Computed values

At the DFT (PBE) level, a sheet of TiSnPtSe6 (Cm) (3 layers) shows an ionization potential (IP) of 5.37 eV. At the DFT (PBE) level, the rock salt silver chloride (001) surface (film 16.9 angstroms in thickness) shows an ionization potential (IP) of 5.55 eV. In the lab, AgCl (Fm-3m) shows an ionisation energy of 6 eV (photoemission threshold). According to HSE06@PBE, the β-silicon nitride (0001) surface (film 7.3 angstroms in thickness) has an ionization potential (IP) of 6.68 eV. At the r2SCAN meta-GGA level, the ordered Mg$_{0.8}$Zn$_{0.2}$S (100) surface (C2/m) (film 21.2 angstroms in thickness) shows an ionization potential (IP) of 5.20 eV. At the PBE+D3(BJ) level, a two-dimensional structure of arsenic triselenide (As$_2$Se$_3$) (R-3m) (N = 2 layers) shows an ionization potential (IP) of 5.13 eV. According to SCAN, a (010) slab of hafnium zirconium titanium oxide HfZrTi$_2$O$_8$ (Imm2) (film 10.1 angstroms in thickness) has an ionization potential (IP) of 7.44 eV. At the DFT (PBE) level, the (11-20) surface of Al2CTe (R3m) (5.4 Å film) shows an ionization potential (IP) of 4.33 eV. At the DFT (PBE) level, the ordered PbSe$_{0.5}$Te$_{0.5}$ (11-20) surface (R-3m) (film 8.9 angstroms in thickness) shows an ionization potential (IP) of 4.71 eV. At the DFT (PBEsol) level, the (010) surface plane of Cd3SSeTe (Cm, #8) (4.3 Å film) shows an ionization potential (IP) of 5.68 eV. According to PBE+D3, the (100) surface of CsPbBr3 (I4/mcm) (16.2 Å film) has an ionization potential (IP) of 5.67 eV. When CsPbBr3 (orthorhombic perovskite, Pnma) is measured, the ionisation energy is 5.3 eV (polycrystalline film, measured in air, photoelectron spectroscopy in air). At the HSE06 hybrid DFT level, a two-dimensional structure of ordered GaSe$_{0.5}$S$_{0.5}$ (remark: doubtful) shows an ionization potential (IP) of 6.50 eV. At the HSE06@PBE level, the CdMgSSe (11-20) surface (R3m) (film 8.4 angstroms in thickness) shows an ionization potential (IP) of 6.81 eV. According to DFT (PBE), a sheet of Ge3Sb6Se2STe9 (remark: doubtful) has an ionization potential (IP) of 4.90 eV. According to DFT-LDA, the rhombohedral indium oxide (0001) surface (film 4.8 angstroms in thickness) has an ionization potential (IP) of 6.03 eV. Experimentally, In2O3 (Ia-3) has an ionisation energy of 8.15 eV. At the DFT (PBE) level, the (11-20) surface of Cd2Zn2SeTe3 (R3m) (8.9 Å film) shows an ionization potential (IP) of 5.36 eV. According to DFT-LDA, the (100) surface of SnSi2Ge3 (I-4m2) (6.1 Å film, hydrogen-capped) has an ionization potential (IP) of 4.35 eV. According to DFT-LDA, the ordered GaAs$_{0.2}$Sb$_{0.8}$ (010) surface (Cm) (film 4.3 angstroms in thickness) has an ionization potential (IP) of 4.92 eV. According to HSEsol, a two-dimensional structure of bismuth telluroiodide (BiTeI) (P3m1) (N = 3 layers) (remark: doubtful) has an ionization potential (IP) of 5.12 eV. According to DFT (PBEsol), a sheet of Sc2SeTeS (remark: doubtful) has an ionization potential (IP) of 5.62 eV. According to DFT (PBEsol), the B-tantalum pentoxide (001) surface (C2/c) (film 13.4 angstroms in thickness) has an ionization potential (IP) of 8.44 eV. According to DFT (PBE), a sheet of MoS2 has an ionization potential (IP) of 5.96 eV. At the vdW-DF-cx level, the Cd$_2$ZnS$_2$Se (100) surface (I-4m2) (film 8.1 angstroms in thickness) shows an ionization potential (IP) of 5.81 eV. According to DFT-LDA, a two-dimensional structure of ordered W$_{0.5}$Mo$_{0.5}$S$_2$ (Pmmn) (layer count 1) has an ionization potential (IP) of 6.05 eV. At the HSEsol level, the ordered AlP$_{0.5}$As$_{0.5}$ (11-20) surface (R3m) (film 6.0 angstroms in thickness) shows an ionization potential (IP) of 5.94 eV.